[HISS+SOC] Ba6NaCd2In3 (Immm), +2% biaxial strain in the (010) plane: mean atomic volume = 41 Å³/atom
[r²SCAN+D3(BJ)-ATM] CdMg3Se4 (#115): mean atomic volume = 27 Å³/atom